First-principles data

| formula | system | functional | remark | transition-state energy referenced to the vapor-phase reactant [eV] |
|---|---|---|---|---|
| reaction Ru(chd)(CO)3* → Ru(CO)3* + chd* on Ru(10-15) precovered with 11.8 H per nm² | 1.69 nm² cell, chd: 1,3-cyclohexadiene | optB88-vdW//rev-vdW-DF2 | the same calculation in rev-vdW-DF2 missed its lab check on clean surfaces' barriers; DFT didn't follow the whole path | -0.88 |